DFT results

crystal & theory & remark & result \\
\hline
amorphous Hf-Y-Mg-O (cation ratio Hf:Y:Mg = 80:11:9) & r2SCAN+rVV10 & a learned potential made the glass & mean Born effective charge (BEC) on hafnium atoms 4.90 e; mean Born effective charge (BEC) on magnesium atoms 2.17 e; mean Born effective charge (BEC) on oxygen atoms -2.45 e; mean Born effective charge (BEC) on yttrium atoms 3.88 e \\
amorphous hafnium aluminum lanthanum silicon oxide (Hf$_{0.46}$Al$_{0.44}$La$_{0.05}$Si$_{0.05}$O$_{1.755}$) & r2SCAN+rVV10 & a learned potential made the glass & mean Born effective charge (BEC) on aluminum atoms 2.93 e; mean Born effective charge (BEC) on hafnium atoms 4.74 e; mean Born effective charge (BEC) on lanthanum atoms 4.21 e; mean Born effective charge (BEC) on oxygen atoms -2.19 e; mean Born effective charge (BEC) on silicon atoms 3.46 e \\
amorphous lanthanum silicon oxide (La$_{0.59}$Si$_{0.41}$O$_{1.705}$) & r2SCAN+rVV10 & a learned potential made the glass & mean Born effective charge (BEC) on lanthanum atoms 4.05 e; mean Born effective charge (BEC) on oxygen atoms -2.16 e; mean Born effective charge (BEC) on silicon atoms 3.14 e \\
amorphous Se-As-Ge (11 at.% As and 5 at.% Ge, balance Se) & r2SCAN+rVV10 & a learned potential made the glass & mean Born effective charge (BEC) on arsenic atoms 1.71 e; mean Born effective charge (BEC) on germanium atoms 2.43 e; mean Born effective charge (BEC) on selenium atoms -0.36 e \\
amorphous Al58Hf27Si15 oxynitride with 50% N & r2SCAN+rVV10 & a learned potential made the glass & mean Born effective charge (BEC) on aluminum atoms 2.79 e; mean Born effective charge (BEC) on hafnium atoms 4.51 e; mean Born effective charge (BEC) on nitrogen atoms -2.63 e; mean Born effective charge (BEC) on oxygen atoms -2.22 e; mean Born effective charge (BEC) on silicon atoms 3.21 e \\
amorphous Nb38Ti28W18Zr16 oxide & r2SCAN+rVV10 & a learned potential made the glass & mean Born effective charge (BEC) on niobium atoms 5.99 e; mean Born effective charge (BEC) on oxygen atoms -2.45 e; mean Born effective charge (BEC) on titanium atoms 5.16 e; mean Born effective charge (BEC) on tungsten atoms 6.08 e; mean Born effective charge (BEC) on zirconium atoms 5.84 e \\
amorphous lead bismuth barium oxide (Pb$_{0.5}$Bi$_{0.3}$Ba$_{0.2}$O$_{1.15}$) & r2SCAN+rVV10 & a learned potential made the glass & mean Born effective charge (BEC) on barium atoms 2.78 e; mean Born effective charge (BEC) on bismuth atoms 3.37 e; mean Born effective charge (BEC) on oxygen atoms -2.48 e; mean Born effective charge (BEC) on lead atoms 2.57 e \\
amorphous (Hf$_{0.54}$Ti$_{0.46}$)O$_{2}$ & r2SCAN+rVV10 & a learned potential made the glass & mean Born effective charge (BEC) on hafnium atoms 5.27 e; mean Born effective charge (BEC) on oxygen atoms -2.55 e; mean Born effective charge (BEC) on titanium atoms 4.90 e \\
amorphous silicon aluminum barium oxide (Si$_{0.49}$Al$_{0.26}$Ba$_{0.25}$O$_{1.62}$) & r2SCAN+rVV10 & a learned potential made the glass & mean Born effective charge (BEC) on aluminum atoms 2.66 e; mean Born effective charge (BEC) on barium atoms 2.60 e; mean Born effective charge (BEC) on oxygen atoms -1.76 e; mean Born effective charge (BEC) on silicon atoms 3.09 e \\
amorphous Si$_{0.5}$N$_{0.5}$:H (40 at.% H, ρ = 2.188 g/cm³) & r2SCAN+rVV10 & a learned potential made the glass & mean Born effective charge (BEC) on hydrogen atoms -0.32 e; mean Born effective charge (BEC) on nitrogen atoms -2.30 e; mean Born effective charge (BEC) on silicon atoms 2.72 e \\
amorphous Si-La-O (cation ratio Si:La = 81:19) & r2SCAN+rVV10 & a learned potential made the glass & mean Born effective charge (BEC) on lanthanum atoms 3.80 e; mean Born effective charge (BEC) on oxygen atoms -1.75 e; mean Born effective charge (BEC) on silicon atoms 3.26 e \\
amorphous Si$_{26.4}$Mg$_{17.6}$O$_{27.5}$N$_{28.6}$ & r2SCAN+rVV10 & a learned potential made the glass & mean Born effective charge (BEC) on magnesium atoms 2.07 e; mean Born effective charge (BEC) on nitrogen atoms -2.27 e; mean Born effective charge (BEC) on oxygen atoms -1.94 e; mean Born effective charge (BEC) on silicon atoms 3.11 e \\